DFT results

formula & method & remark & single-path hopping rate in the most favourable direction at 25 °C [s⁻¹] & single-path hopping rate in the most favourable direction at 100 °C [s⁻¹] & single-path hopping rate in the most favourable direction at 250 °C [s⁻¹] & single-path hopping rate in the most favourable direction at 400 °C [s⁻¹] \\
\hline
a single Ir adatom on Ir(111) with Pd in a quarter of its top layer & transition-state theory on PBEsol with r2SCAN+rVV10's prefactor & not checked against measurements; the added element's arrangement is assumed & 3.8e-10 & 9.6e-06 & 1.0 & 610 \\